Simulation summary

[DD-RSH-CAM] β-Ga2O3 in C2/m, no. 12, calcium atom occupying a gallium lattice site, on the 4i site with 6 O neighbours at a mean 2.00 Å: Ca dopant offset from the lattice site at q = +1 = 0.08 angstrom